Simulation summary

Compound	Case	Functional	Remark	Result
the reaction SiH3N(CH3)2* → N(CH3)2* + SiH3* on Si-terminated Mo3Si(110) precovered with 7.4 Br per nm²	1.35 nm² cell	RPBE//rev-vdW-DF2	it binds differently on the clean surface	transition-state energy relative to that on the clean surface, both referenced to the gas phase 4.42 eV
bare Nb(110)	ordered monolayer of the thiol C6H6S (R-SH → RS* + ½ H2, R = phenyl), 4.34 molecules per nm², 2 per cell	rev-vdW-DF2	not checked against measurements	SAM formation energy per molecule vs the unfunctionalized surface and gas-phase precursor (negative if exothermic) -3.06 eV; area-normalized reaction energy with respect to the uncoated substrate and the vapor (negative values favorable) -13.3 eV/nm²; work function of the unfunctionalized surface 4.70 eV